First-principles data

1. PtNiCu$_{2}$ (space group I4/mmm, No. 139): HSE06 (remark: doubtful: it includes the strain energy of another functional's geometry) total-energy difference E − E_P4/mmm 9.49 meV atom⁻¹
2. Sr$_{2}$SeTe (space group R$\bar{3}$m, No. 166): SevenNet-l3i5 (machine-learned potential) total-energy difference E − E_P4/mmm -25.31 meV atom⁻¹
3. Sr$_{2}$SSe (space group R$\bar{3}$m, No. 166): PBEsol total-energy difference E − E_P4/mmm -8.64 meV atom⁻¹
4. Ni$_{2}$CuAl (space group I4/mmm, No. 139): HSE06 (remark: doubtful: it includes the strain energy of another functional's geometry) total-energy difference E − E_P4/mmm -5.28 meV atom⁻¹
5. RhPt (space group R$\bar{3}$m, No. 166): HISS (remark: doubtful: it includes the strain energy of another functional's geometry) total-energy difference E − E_P4/mmm -0.38 meV atom⁻¹
6. Ti$_{2}$Ru (space group I4/mmm, No. 139): rev-vdW-DF2 (remark: doubtful: it includes the strain energy of another functional's geometry) total-energy difference E − E_P4/mmm -15.75 meV atom⁻¹
7. MgZnO2 (space group P3m1): MACE-MPA-0 (machine-learned potential) total-energy difference E − E_P4/mmm -29.46 meV atom⁻¹
8. Pd2InAl (space group P63/mmc): HISS (remark: doubtful: it includes the strain energy of another functional's geometry) total-energy difference E − E_P4/mmm 72.79 meV atom⁻¹
9. Nb$_{3}$Ru (space group Immm, No. 71): rSCAN (remark: doubtful: it includes the strain energy of another functional's geometry) total-energy difference E − E_P4/mmm 17.34 meV atom⁻¹
10. NiAu$_{3}$ (space group P6$_{3}$/mmc, No. 194): PET-OMat-S (machine-learned potential) total-energy difference E − E_P4/mmm 41.84 meV atom⁻¹
11. RhNiAl$_{2}$ (space group Pmma, No. 51): RPA@r2SCAN (remark: doubtful: it includes the strain energy of another functional's geometry) total-energy difference E − E_P4/mmm 12.68 meV atom⁻¹
12. PdAu$_{2}$In (space group Fm$\bar{3}$m, No. 225): LDA (VWN) (remark: doubtful: it includes the strain energy of another functional's geometry) total-energy difference E − E_P4/mmm 68.94 meV atom⁻¹
13. Pt$_{2}$CuAl (space group Fm$\bar{3}$m, No. 225): EAM (force field) total-energy difference E − E_P4/mmm 94.38 meV atom⁻¹
14. TaPt (space group Cmcm): SCAN (remark: doubtful: it includes the strain energy of another functional's geometry) total-energy difference E − E_P4/mmm 96.83 meV atom⁻¹
15. BaSrTe$_{2}$ (space group R$\bar{3}$m, No. 166): r2SCAN total-energy difference E − E_P4/mmm -16.55 meV atom⁻¹
16. SrCaTe$_{2}$ (space group R$\bar{3}$m, No. 166): PET-MAD-S 1.6+D3(BJ) (machine-learned potential) total-energy difference E − E_P4/mmm -13.58 meV atom⁻¹